baddeleyite (ZrO2), Cl_{O}-La_{Zr} pair, charge -1, spin 1/2, on the O site with 3 Zr at a mean 2.09 Å, about C1 symmetry, nucleus: Cl with 2 Zr at 2.46 to 2.49 Å, 2 O at 2.60 to 2.67 Å and 1 La at 2.78 Å, part of the defect, 2.49 Å from the atom with the most spin by DD-PBE0 on HSE06 geometries (remark: the sign means little, as η is near 1) → quadrupolar coupling constant CQ of chlorine-35 -12.0 MHz